Simulation summary

At the DFT-r2SCAN level, Ca3CoRhO6 (space group R-3c) (remark: doubtful: the run may have ended in a false, metastable or unconverged electronic or spin state) shows a density of states within about 0.4 eV of the Fermi level of 0.402 states/eV per atom and a spin polarisation near the Fermi level of -79.90 %.